DFT results

According to RPBE ΔSCF on r2SCAN+rVV10 geometries, a surface Pd atom (bonded to 9 Pd, and to N of the adsorbate; 0.1 Å above the adsorbate-free surface's top heavy atom; one of 2 alike) beside intact adsorbed SiMe2(NMe2)2 on pristine palladium (111) substrate (adsorbed at a surface density of 0.95 × 10¹⁴ per cm²) (remark: its lab check passed, but had no case like this) has a Pd 3d5/2 binding energy (referenced to the Fermi level, calibrated to one measured line) of 335.08 eV and a XPS chemical shift of Pd 3d5/2 from the substrate component of -0.01 eV.